First-principles data

## orthorhombic Sb2S3, Hf_Sb center, on the 4c site with 5 S neighbours at a mean 2.70 Å
DD-RSH-CAM results
remark: this method missed its lab check
q_max (stable charge states): 1 e
q_min (lowest stable charge state): -1 e

## alpha-Ga2O3, N_O center, charge -1
PBEsol (partly with r2SCAN force constants) + T-matrix results
remark: not checked against measurements; the defect's scattering is probably a little low; a charged defect's resonance can depend on the cell's size
lowest frequency of resonant phonon scattering, identified from phase shifts, sharp or broad: 7.9 THz

## reaction Rh(acac)(cod)* + O* → Rh(CH3C(O)CHC(CH2)O)(cod)* + OH* on Rh(211), acac: acetylacetonate, cod: 1,5-cyclooctadiene
RPBE//rev-vdW-DF2 results
remark: this method puts whole depositions too far uphill
ΔE of reaction with adsorbates at infinite separation: -0.46 eV

## H interstitial defect in the vicinity of the orthorhombic HfO2(100)/a-Al2O3 interface, 3.6 Å into the amorphous Al2O3 from interface 1, bonded to 1 O at charge +1, bonded to 2 Al at charge -1
r2SCAN results
remark: one site in one model; a metastable level in HSE06; the same calculation in HSE06 missed its lab check
E(0/-1) − Ev, orthorhombic HfO2: 1.65 eV

## hafnon (HfSiO4), Fe_i center, in the lowest form on its migration path
r2SCAN results
remark: not checked against measurements
relaxation volume in charge state 0: 7.7 Å^3

## protolytic elimination of HCl from Rh(CH3O)2Cl + CH3OH to form Rh(CH3O)3 in the gas phase
transition-state theory with Eckart tunneling on ωB97M-V//ωB97X-D3(BJ) results
remark: this method missed its lab check on rates
log10 of the bimolecular rate constant in cm³/(molecule·s) at 100 °C (high-pressure limit): -21.3
log10 of the bimolecular rate constant in cm³/(molecule·s) at 200 °C (high-pressure limit): -19.8
log10 of the bimolecular rate constant in cm³/(molecule·s) at 300 °C (high-pressure limit): -18.8
log10 of the bimolecular rate constant in cm³/(molecule·s) at 400 °C (high-pressure limit): -18.1

## initially bare GaN(10-10), after replacing 2 N by 3 O at 2.0 places per nm², reaction 2 N(surface) + 3/2 O2(g) → 3 O(surface) + N2(g), 0.99 nm² cell
rev-vdW-DF2//r2SCAN+rVV10 results
remark: not checked against measurements
integral reaction energy at this coverage, averaged from zero coverage: -8.60 eV

## Os in P6_3/mmc, freestanding (0001) thin film (t = 0.65 nm), 3 atomic layers, with 7.7 O atoms/nm² adsorbed in an ordered layer on the top face
RPBE on rescaled r2SCAN geometries results
remark: this method missed its lab check on elements' work functions
electron work function W, mean of the top and bottom sides: 5.22 eV